First-principles data

Task: estimate the r2SCAN+rVV10 result for a neutral missing Cu atom in Ba2 Cu1 Sr2 (space group P4/mmm, No. 123) (30-atom cell, from the pure elements).
Answer: E_f -0.20 eV

Q: What does TPSS give for Co7 Fe1 (space group P-6m2, No. 187)?
A: The density of states N(E) averaged over approximately EF ± 0.4 eV is 0.992 states/eV per atom, the spin polarisation near the Fermi level is -58.56 % and the largest atomic spin magnetic moment is 2.459 μ_B.

Q: What does r2SCAN meta-GGA give for Nb2 Rh9 Zn1 (space group P4/mmm, No. 123)?
A: The cell parameter a is 3.853 Å and the c-axis length is 11.49 Å.

Q: What does DFT (PBEsol) give for an ordered Hg0.8Zn0.2S(100) slab (space group I-4m2, No. 119) (4.1 Å film)?
A: The specific surface energy is 0.22 J/m².

Q: What does PBEsol+DMFT give for a Li1 O3 Ru1(001) slab (space group Pnma, No. 62) (7.5 Å film)?
A: The largest local d moment surviving at long times in the paramagnet is 0.642 μ_B, the largest instantaneous d-shell magnetic moment is 1.677 μ_B and the mass enhancement factor is 1.476.

Task: estimate the DFT (PBEsol) result for Bi2 Ca3 N1 Sc1 (space group Immm, No. 71).
Answer: density of states N(E) averaged over approximately EF ± 0.4 eV 0.091 states/eV per atom

Task: estimate the DFT (PBEsol) result for C1 V3 Zr3 (space group Fd-3m, No. 227).
Answer: density of states N(E) averaged over approximately EF ± 0.4 eV 1.203 states/eV per atom

Q: What does DFT (PBEsol) give for a neutral Al vacancy in Sr2AlNbO6 (space group I4/m) (40-atom cell, from the pure elements)?
A: The E_f is 12.73 eV.